Computed values

Q: What does r2SCAN give for NbW$_3$Co$_2$Ni$_2$Ge$_4$ in Pm, no. 6?
A: The mass per unit volume is 12.01 g/cm³, the avg. NN distance r$_{NN}$ is 2.419 Å, the length of lattice vector a is 6.218 Å, the b-axis lattice constant is 3.627 Å, the cell parameter along the c axis is 7.174 Å and the cell angle beta (conventional cell) is 91.04 °.

Task: estimate the r2SCAN result for Ni$_3$PdAl$_4$Pb$_4$ in P-43m, no. 215.
Answer: mass per unit volume 8.814 g/cm³, avg. NN distance r$_{NN}$ 2.633 Å, length of lattice vector a 6.124 Å, avg. distance from Ni to its 8 NNs 2.635 Å and avg. distance from Pd to its 8 NNs 2.704 Å